Computed values

Calculations on the reaction O-H* + Ru(tmm)(CO)3 → O-Ru(CO)3(tmm·H)* (Ru(tmm)(CO)3 = tricarbonyl(trimethylenemethane)ruthenium) at a full inhibitor layer of benzotriazole (bound by benzotriazole + OH* → C6H4N3* + H2O; 2.1 per nm²) on amorphous SiO$_2$ with 4.1 OH per 100 Å² of surface (simulation cell cross-section 1.45 nm²) with r2SCAN+rVV10 (remark: not checked against measurements; one patch of a glass that a learned potential made; the slab has a lower form) yield a transition-state energy (relative to the separated reactants) of 0.70 eV, an activation barrier (from the adsorbed state) of 1.48 eV, a shift of the transition-state energy by the inhibitor (inhibited less uninhibited surface, each at its best site) of 0.53 eV and a reaction energy (from the separated reactants to the adsorbed products) of -0.73 eV. With HISS, we obtain for a-In-Zn-O (In:Zn = 1:1) containing an O_i defect (peroxide site, bond lengths at q = 0: O–In 2.16 and 2.16 Å on one end, O–Zn 2.01 Å and O–In 2.23 Å on the other, E$_F$ = E$_C$, μ_O = ½E(O$_2$)) (remark: a learned potential made the glass; not checked against measurements, and a related check on crystals missed; a single hole may be bound too weakly; one site in one model) a formation energy (charge -1) of 0.58 eV. With DD-r2SCAN, we obtain for a vacancy of O in HfO2 in Pca21 (on the O site with 4 Hf neighbours at a mean 2.18 Å, net spin 0 μB at charge +2 and 1 μB at charge +1, in a metastable form at charge +1) a transition level above valence band (+2/+1) of 4.15 eV and a transition level below conduction band (+2/+1) of 2.72 eV. Calculations on Ge-substituted ZnO (P63mc, Zn-site dopant fraction 1.39%, dopant density 5.9×10²⁰ cm⁻³) (neutral dopants on a regular lattice, r2SCAN cell of the dopant-free crystal, SOC off) with r2SCAN (remark: the same calculation in HSE06 missed its lab check) yield an optical effective mass along c (undoped host with as many electrons in rigid bands) of 0.457 m_e and an optical effective mass perpendicular to c (undoped host with as many electrons in rigid bands) of 0.477 m_e. With r2SCAN+rVV10, we obtain for NH3 adsorbed on bare GaAs(110) (coverage 0.74 per nm², intact) a net Bader charge on the adsorbate of 0.09 e and a vacuum level shift on adsorption of -0.53 eV. With harmonic transition-state theory on RPBE//rev-vdW-DF2, we obtain for the decomposition of adsorbed MoO(HCl)(NH$_2$) to adsorbed MoO(NH$_2$) and HCl over the Mo/N-terminated (001) surface of β-Mo$_2$N (remark: only an estimate, as no saddle converged) a log10 of the backward rate constant in s⁻¹ (300 °C, per site at unit coverages) of 5.7. Calculations on the reaction [C6H17N2Si]* + Ru(EtCp)2 → EtCp* + [C6H17N2Si]Ru(EtCp)* (Ru(EtCp)2 = bis(ethylcyclopentadienyl)ruthenium) at a full inhibitor layer of bis(dimethylamino)dimethylsilane (bound by SiMe2(NMe2)2 → SiC6H17N2* + ½ H2; 2.0 per nm²) on bare (110) face of molybdenum (1.54 nm² slab cell, gas phase at 10 Pa) with transition-state theory on r2SCAN+rVV10 (remark: not checked against measurements; from a constrained structure, not a true saddle; with estimated vibrations) yield a log10 of the prefactor of the reaction from the adsorbed state in s⁻¹ (250 °C) of 12.9 and a log10 of the rate constant of the reaction from the adsorbed state in s⁻¹ (250 °C) of -35.8. With DLPNO-CCSD(T)/CBS//B3LYP-D4 plus ωB97M-V/SMD solvation, we obtain for H$_2$O + GeF$_3$(SnH$_3$) → GeF$_3$(OH) + SnH$_4$ (in water) (undissociated solutes at 1 mol L⁻¹ in pure water, no explicit solvent molecules) (remark: checked against only a few measurements) a Gibbs energy of reaction at 25 °C of 48.6 kJ/mol. With HSE06 on r2SCAN+rVV10 geometries, we obtain for rock salt GaN with Ca on 4.17% of the cation sites and Hf on 4.17% of the cation sites (stress-free, one quasi-random Ga44Ca2Hf2N48 cell) (remark: this method missed its lab check) a calculated band gap (counting any defect levels) of 1.90 eV. With LAK, we obtain for TiN(111)/a-HfO$_2$/TiN(111) stack with 5.2 excess O nm⁻² and an interstitial H (interface 1, 8.9 Å from the electrode's outermost plane, within the amorphous HfO$_2$, 8.6×10¹³ per cm²) (remark: one site in one model; the defect moves or rebonds away from this site; includes a wider rearrangement of the stack; only one void was searched; not checked against measurements) a formation energy at the electrode's Fermi level (against H2 molecules) of -2.46 eV. Calculations on HF$_2$⁻-mediated Zr–O bond scission in the ZrO$_2$ model cluster Zr(OH)$_3$-OZr(OH)$_3$ in water (pathway with the entering group first bound to the metal, at 1 M etchant with 3 more explicit waters) with PBE0-D3(BJ)/SMD//B3LYP-D4 (remark: this method missed its lab check; the change with temperature is unreliable; the metal has fewer neighbors than in many solids, so may react far more easily than its film; the metal may hold too few waters; ωB97M-V's barriers on metals are below measured ones; forms with a further bridge, which can be much lower, were left out) yield a log10 of the Eyring rate per bond in s⁻¹ (80 °C, 1 mol/L of etchant) of 6.1. With r2SCAN+rVV10, we obtain for NH$_3$ on am-InGaZnO$_4$ with a surface OH concentration of 6.9×10¹⁴ cm⁻² (molecularly adsorbed at 0.86 per nm²) (remark: one small patch, and a learned potential made the glass; the surface is metastable, as it has a lower form) a deformation energy of the surface of 0.43 eV, a deformation energy of the adsorbate of 0.02 eV, an interaction energy of the deformed adsorbate and surface of -1.48 eV, a nonlocal dispersion term of the adsorption energy of -0.16 eV, a zero-point energy change on adsorption of 0.13 eV and a highest harmonic wavenumber of the adsorbate of 3583 cm-1. Calculations on C diffusion along the coincidence interface of Rh(111) with Al-terminated α-Al2O3(0001) (periodic interface cell with 3:1 surface cells, 30° between the lattices, Al$_2$O$_3$ strain -2.2% × -2.2%) with RPBE (remark: the same calculation in r2SCAN missed its lab check; an idealized interface; the cell's two interfaces act on each other across the thin layer) yield a segregation energy from its most stable site in bulk Rh (negative if bound) of 0.13 eV. With scalar-relativistic PBE0, we obtain for a free pair of neutral silicon and iridium atoms (zero of energy at infinitely separated atoms, lowest electronic state obtained) (remark: not checked against measurements; lacks spin-orbit coupling, which matters here) an interaction energy (0.9 Å apart) of 188.7 eV, an interaction energy (1 Å apart) of 116.9 eV, an interaction energy (1.1 Å apart) of 71.24 eV, an interaction energy (1.2 Å apart) of 42.96 eV, an interaction energy (1.3 Å apart) of 25.13 eV and an interaction energy (1.4 Å apart) of 13.68 eV. Calculations on the gas-phase ion-pair formation e⁻ + TiCp(OH)3 → Ti(OH)3⁺ + Cp⁻ + e⁻ with PBE0-D3(BJ)//ωB97X-D3(BJ) (remark: not checked against measurements) yield a thermochemical threshold energy at 0 K of 8.48 eV. Calculations on the decomposition of the PF adsorbate to F and P adatoms on silicon-terminated Mo$_3$Si(110) with RPBE//rev-vdW-DF2 (remark: not checked against measurements) yield a reaction energy (each species adsorbed separately) of -1.42 eV. Calculations on interstitial N in HfZrO4 in Pc (polar orthorhombic phase, Hf and Zr in alternate (001) planes, charge +2, spin 1/2, about C1 symmetry, nucleus: O with 1 N at 1.37 Å, 2 Hf at 2.25 to 2.27 Å and 1 Zr at 2.54 Å, 1.37 Å from the atom with the most spin) with HSE06 yield a principal ¹⁷O hyperfine value (smallest in size) of 0.27 MHz, a principal ¹⁷O hyperfine value (middle in size) of 3.55 MHz, a principal ¹⁷O hyperfine value (largest in size) of -58.7 MHz and a core-polarization part of the isotropic ¹⁷O hyperfine coupling of 14.0 MHz. With r2SCAN on r2SCAN+rVV10 geometries, we obtain for a freestanding TiO$_2$ thin film with (100) surfaces and 8 cation layers derived from the orthorhombic α-PbO$_2$-type structure (Pbcn) (indexed with a = 4.5 Å, b = 5.5 Å, c = 4.9 Å, no adsorbates) (remark: not checked against measurements; these methods wrongly put other TiO2 phases below rutile) an energy relative to the bulk rutile (P42/mnm) phase of 289.7 meV per cation and an energy of the crystal that it was cut from relative to the bulk rutile (P42/mnm) phase of -19.5 meV per cation. Calculations on the 180° domain wall on (110) in tetragonal KNbO3 (at -2% biaxial strain across the polar axis) with PBEsol (remark: not checked against measurements) yield a wall energy of 30 mJ/m² and a change in polarization across the wall of 107.0 μC/cm². With optB88-vdW//rev-vdW-DF2, we obtain for the reaction CH2* → CH* + H* on Cu(111) (remark: not checked against measurements) a reaction energy (each species adsorbed separately) of 0.44 eV. With ωB97M-V//r2SCAN+rVV10, we obtain for SiH$_4$ on fluorinated α-Al$_2$O$_3$(1$\bar{1}$02) (8.2 terminal and 8.2 bridging F per nm²) (molecularly adsorbed at 0.82 per nm²) (remark: not checked against measurements; the surface is metastable, as it has a lower form) an adsorption energy (negative if bound) of -0.24 eV. With ωB97M(2)//PBE0-D3(BJ), we obtain for the gas-phase reaction InCl2(NHEt) → InCl2 + NHEt (remark: not checked against measurements) a bond dissociation enthalpy at 298 K of 267.1 kJ/mol. Calculations on the Fe interstitial in β-silicon nitride in No. 176 (charge +1, spin 3/2, about S6 symmetry, nucleus: Fe with 6 N at 2.44 Å, part of the defect and with the most spin) with DD-PBE0 on HSE06 geometries (remark: transition-metal guests' couplings missed their lab check; the orbital term is left out, and may be large) yield an isotropic ⁵⁷Fe hyperfine coupling a of -17.3 MHz and an axial ⁵⁷Fe hyperfine coupling b (A∥ = a + 2b) of -0.37 MHz. Calculations on Li on Ga's site in wurtzite GaN in P63mc (charge -2, no free-carrier scattering, 1e20 defects/cm³, averaged over directions) with r2SCAN + T-matrix and Boltzmann transport (remark: this method missed its lab check on dopants that give free carriers) yield a lattice thermal conductivity at 300 K (with only the defect's mass change) of 163 W/(m K). Calculations on MoCl$_5$ adsorbed on a bare NiAl(110) slab (molecularly adsorbed at 1.08 per nm²) with rev-vdW-DF2 (remark: the same calculation in r2SCAN+rVV10 missed its lab check) yield an adsorption energy (negative if bound) of -3.15 eV. With r2SCAN+rVV10, we obtain for P42/nmc ZrO$_2$ in which silicon atoms grouped on neighbouring sites replace 12.5% of the host cations (no external stress, supercell composition Zr$_{28}$Si$_4$O$_{64}$) (remark: the tetragonal cell is distorted, and is tetragonal only on average) a density of 5.803 g/cm³ and an effective polar phonon frequency of 256 cm-1. Calculations on Ru(10$\bar{1}$1): cyclo[C(CH$_2$CH$_3$)CH(O)CHCHCHCH]* → cyclo[C(CH$_2$CH$_2$)CH(O)CHCHCHCH]* + H* with rev-vdW-DF2 (remark: this method missed its lab check) yield an activation barrier from the adsorbed reactant of 0.57 eV. Calculations on CaCu4In in F-43m with PBEsol (remark: not checked against measurements) yield a ballistic conductance per area (across the (001) plane) of 0.613 ×10¹⁵ S/m², a ballistic conductance per area (across the (110) plane) of 0.665 ×10¹⁵ S/m², a ballistic conductance per area (across the (111) plane) of 0.656 ×10¹⁵ S/m² and a ballistic conductance per area (mean over all planes) of 0.647 ×10¹⁵ S/m². Calculations on removal of one neutral chlorine atom from AlCl2(OSiH3)⁺ in vacuum to leave AlCl(OSiH3)⁺ with ωB97M-V//ωB97X-D3(BJ) (remark: not checked against measurements) yield a dissociation energy at 0 K of 1.73 eV. With DD-RSH-CAM + a hydrogenic model with r2SCAN's band mass, we obtain for Zn on In's site in zinc-blende InP in F-43m (remark: this method missed its lab check) a transition level above valence band (0/-1) of 0.04 eV and a transition level below conduction band (0/-1) of 1.41 eV. Measurements on InP (F-43m) find a defect level above the valence band of 46.4 meV (for Zn, acceptor, In site). With r2SCAN+rVV10, we obtain for (Ca, Si)-codoped w-GaN with Ca on 16.7% and Si on 16.7% of cation sites ((0001) thin film under +2% biaxial strain, one quasirandom Ga$_{32}$Ca$_8$Si$_8$N$_{48}$ supercell) a density of 4.935 g/cm³, an effective polar phonon frequency (perpendicular to c) of 477 cm-1 and an effective polar phonon frequency (along c) of 475 cm-1. Calculations on the Nb interstitial in silicon (Si) (net spin moment: 2 μB for charge +1, 1 μB for charge 0) with r2SCAN (remark: such barriers missed their lab check, and real ones can be far lower) yield a Marcus capture barrier (electron capture at charge +1) of 0.55 eV and a Marcus capture barrier (hole capture at charge 0) of 0.24 eV.